First-principles data

formula & symmetry & theory & formation energy per atom [eV per atom] \\
\hline
Ag1 Au1 O2 Sr1 & C2/c & MACE-MPA-0 (machine-learned potential) & -1.26 \\
Pt7 Ta6 & R-3m & DFT (PBEsol) & -0.46 \\
B1 N2 Sc1 & P3m1 & PET-OMat-S (machine-learned potential) & -0.72 \\
Ag1 In4 Ni1 & P4/mmm & SevenNet-l3i5 (machine-learned potential) & -0.10 \\